Computed values

MS2 predicts that delafossite copper scandium oxide (space group R-3m) has an onset of the high-absorption region (α ≥ 10/μm) of 2.451 eV, a 589 nm reflectivity of 22.76 %, a 589 nm refractive index of 2.825, an extinction coefficient k at 589 nm of 0.006, a 193 nm refractive index of 2.046 and an extinction coefficient k at 193 nm of 1.108.
DFT-r2SCAN predicts that AgCuCdSnSe2S2 (space group P-4) (2 + 2 superlattice) has an onset of the high-absorption region (α ≥ 10/μm) of 1.256 eV, a 589 nm reflectivity of 21.06 %, a 589 nm refractive index of 2.389, an extinction coefficient k at 589 nm of 0.788, a 193 nm refractive index of 2.119 and an extinction coefficient k at 193 nm of 1.730.
r²SCAN+D3(BJ) predicts that Mg2ZnAs2 (space group P3m1) has an onset of the high-absorption region (α ≥ 10/μm) of 2.318 eV, a 589 nm reflectivity of 36.24 %, a 589 nm refractive index of 4.016, an extinction coefficient k at 589 nm of 0.182, a 193 nm refractive index of 1.225 and an extinction coefficient k at 193 nm of 2.652.
HSE12s gives InAl2NP2 (space group P3m1) an onset of the high-absorption region (α ≥ 10/μm) of 3.207 eV, a 589 nm reflectivity of 23.61 %, a 589 nm refractive index of 2.880, an extinction coefficient k at 589 nm of 0.159, a 193 nm refractive index of 2.429 and an extinction coefficient k at 193 nm of 2.569.
mTASK gives ordered ZnS0.5Se0.25Te0.25 (space group I-4) an onset of the high-absorption region (α ≥ 10/μm) of 4.277 eV, a 589 nm reflectivity of 16.25 %, a 589 nm refractive index of 2.351, an extinction coefficient k at 589 nm of 0.000, a 193 nm refractive index of 2.851 and an extinction coefficient k at 193 nm of 1.297.
DFT-r2SCAN predicts that LaGaTe2 (space group Pmn2_1) has an onset of the high-absorption region (α ≥ 10/μm) of 1.786 eV, a 589 nm reflectivity of 45.19 %, a 193 nm refractive index of 1.026 and an extinction coefficient k at 193 nm of 2.244.
DFT-r2SCAN gives Cd3S2Se (space group Cc) an onset of the high-absorption region (α ≥ 10/μm) of 2.987 eV, a 589 nm reflectivity of 19.15 %, a 589 nm refractive index of 2.531, an extinction coefficient k at 589 nm of 0.229, a 193 nm refractive index of 2.116 and an extinction coefficient k at 193 nm of 1.711.
DSH gives LiBSe2 (space group I-42d) an onset of the high-absorption region (α ≥ 10/μm) of 4.981 eV, a 589 nm reflectivity of 17.57 %, a 589 nm refractive index of 2.443, an extinction coefficient k at 589 nm of 0.000, a 193 nm refractive index of 3.148 and an extinction coefficient k at 193 nm of 1.578.
DFT-HSE06 predicts that AgCuCdSnS4 (space group I-4) has an onset of the high-absorption region (α ≥ 10/μm) of 2.145 eV, a 589 nm reflectivity of 25.88 %, a 589 nm refractive index of 3.004, an extinction coefficient k at 589 nm of 0.425, a 193 nm refractive index of 2.530 and an extinction coefficient k at 193 nm of 1.119.
r²SCAN+D3(BJ) predicts that ordered Sn0.5Ge0.5Se2 (space group P222_1) ((4+4) SL) has an onset of the high-absorption region (α ≥ 10/μm) of 2.316 eV, a 589 nm reflectivity of 29.10 %, a 589 nm refractive index of 3.341, an extinction coefficient k at 589 nm of 0.059, a 193 nm refractive index of 1.905 and an extinction coefficient k at 193 nm of 1.800.
r²SCAN+D3(BJ) predicts that ordered Hf0.25Ti0.25Zr0.5S0.5Se1.5 (space group Pm) ((1+1) SL) has an onset of the high-absorption region (α ≥ 10/μm) of 1.515 eV, a 589 nm reflectivity of 40.68 %, a 589 nm refractive index of 3.595, an extinction coefficient k at 589 nm of 1.768, a 193 nm refractive index of 1.789 and an extinction coefficient k at 193 nm of 1.859.
DFT-PBEsol gives TlAgSe (space group P4/nmm) an onset of the high-absorption region (α ≥ 10/μm) of 0.824 eV, a 589 nm reflectivity of 43.82 %, a 589 nm refractive index of 4.161, an extinction coefficient k at 589 nm of 1.729, a 193 nm refractive index of 1.205 and an extinction coefficient k at 193 nm of 2.258.
DFT-HSE06 gives BaPbTi2O6 (space group P4mm) ((2+2) SL) an onset of the high-absorption region (α ≥ 10/μm) of 4.463 eV, a 589 nm reflectivity of 15.93 %, a 589 nm refractive index of 2.328, an extinction coefficient k at 589 nm of 0.000, a 193 nm refractive index of 2.255 and an extinction coefficient k at 193 nm of 1.704.
HSE06+D3 predicts that Al2SeSBrCl (space group Pm) ((2+2) SL) has an onset of the high-absorption region (α ≥ 10/μm) of 5.419 eV, a 589 nm reflectivity of 11.22 %, a 589 nm refractive index of 2.007, an extinction coefficient k at 589 nm of 0.000, a 193 nm refractive index of 2.952 and an extinction coefficient k at 193 nm of 0.792.
In experiments on CdO (Fm-3m), the refractive index is 2.55 (at 589 nm). mBEEF gives cadmium oxide (CdO) (space group Fm-3m) an onset of the high-absorption region (α ≥ 10/μm) of 2.337 eV, a 589 nm reflectivity of 19.44 %, a 589 nm refractive index of 2.508, an extinction coefficient k at 589 nm of 0.382, a 193 nm refractive index of 2.011 and an extinction coefficient k at 193 nm of 0.700.
DFT-r2SCAN gives InBiV2O8 (space group I-4) (1 + 1 superlattice) an onset of the high-absorption region (α ≥ 10/μm) of 2.575 eV, a 589 nm reflectivity of 22.92 %, a 589 nm refractive index of 2.837, an extinction coefficient k at 589 nm of 0.000, a 193 nm refractive index of 2.528 and an extinction coefficient k at 193 nm of 1.514.
DFT-PBEsol gives LiScS2 (space group P3m1) an onset of the high-absorption region (α ≥ 10/μm) of 2.378 eV, a 589 nm reflectivity of 31.18 %, a 589 nm refractive index of 3.529, an extinction coefficient k at 589 nm of 0.010, a 193 nm refractive index of 1.936 and an extinction coefficient k at 193 nm of 1.755.
HSE06+D3(BJ) gives CdHgO2 (space group P21/c) (2 + 2 superlattice) an onset of the high-absorption region (α ≥ 10/μm) of 2.146 eV, a 589 nm reflectivity of 23.17 %, a 589 nm refractive index of 2.783, an extinction coefficient k at 589 nm of 0.422, a 193 nm refractive index of 2.099 and an extinction coefficient k at 193 nm of 1.251.
DD-RSH-CAM gives ordered Zr0.5Hf0.5O2 (space group I4_1/a) (remark: doubtful: a label or description may not fit the structure that was computed) an onset of the high-absorption region (α ≥ 10/μm) of 7.133 eV, a 589 nm reflectivity of 12.05 %, a 589 nm refractive index of 2.064, an extinction coefficient k at 589 nm of 0.000, a 193 nm refractive index of 2.466 and an extinction coefficient k at 193 nm of 0.000.
DFT-HSE06 predicts that ordered Rb0.5K0.5O (space group Aem2) ((1+1) SL) has an onset of the high-absorption region (α ≥ 10/μm) of 4.655 eV, a 589 nm reflectivity of 5.479 %, a 589 nm refractive index of 1.611, an extinction coefficient k at 589 nm of 0.000, a 193 nm refractive index of 1.614 and an extinction coefficient k at 193 nm of 0.126.
DFT-HSE06 predicts that NaScS2 (space group P3m1) has an onset of the high-absorption region (α ≥ 10/μm) of 3.700 eV, a 589 nm reflectivity of 17.75 %, a 589 nm refractive index of 2.456, an extinction coefficient k at 589 nm of 0.000, a 193 nm refractive index of 2.046 and an extinction coefficient k at 193 nm of 1.701.
DFT-PBEsol predicts that ordered Si0.5Ge0.5 (space group P2_1) ((4+4) SL) has an onset of the high-absorption region (α ≥ 10/μm) of 1.141 eV, a 589 nm reflectivity of 63.61 %, a 589 nm refractive index of 6.515, an extinction coefficient k at 589 nm of 3.891, a 193 nm refractive index of 0.708 and an extinction coefficient k at 193 nm of 2.632.
Hartree-Fock predicts that LaGaTeSe (space group Pm) (2 + 2 superlattice) has an onset of the high-absorption region (α ≥ 10/μm) of 6.806 eV, a 589 nm reflectivity of 18.14 %, a 589 nm refractive index of 2.483, an extinction coefficient k at 589 nm of 0.000, a 193 nm refractive index of 3.502 and an extinction coefficient k at 193 nm of 0.000.
MS-PBEl gives CeZrS4 (space group P4/nmm) ((2+2) SL) an onset of the high-absorption region (α ≥ 10/μm) of 1.306 eV, a 589 nm reflectivity of 35.66 %, a 589 nm refractive index of 3.050, an extinction coefficient k at 589 nm of 1.600, a 193 nm refractive index of 1.931 and an extinction coefficient k at 193 nm of 1.699.